HSE gives Zn2GeTe4 [I-42m] (+1.5% uniaxial strain along [100]) a V/N of 31.6 Å³ per atom.
MACE-MPA-0 (machine-learned potential) gives AgLaSb [P63/mmc] a V/N of 26.8 Å³ per atom.
r²SCAN gives In3GaAs2P2 [Pmm2] a V/N of 25.6 Å³ per atom.
HISS gives Ag2CdSeSiTe3 [Cm] (-2.4% (100) biaxial strain) a V/N of 29.0 Å³ per atom.